| Formula | Space group | Method | Remark | Result |
|---|---|---|---|---|
| PbS (lead sulfide) | #63 | r²SCAN + SOC | The undoped crystal's own electrons and holes change the coefficient by 10 μV/K or more up to 10¹⁸ per cm³ at 900 K, and the second set's often at heavier doping and lower temperature too. Those values hang on the gap, and on giving electrons and holes the same relaxation time. r2SCAN usually makes a gap too narrow. HSE06 gives these bands a gap of 1.29 eV | Seebeck coefficient S of the undoped material at 600 K -2 μV K⁻¹; Seebeck coefficient S of the undoped material at 900 K -42 μV K⁻¹ |
| Rb2PdC2 | #164 | r²SCAN + SOC | - | Seebeck coefficient S of the undoped material at 900 K -129 μV K⁻¹ |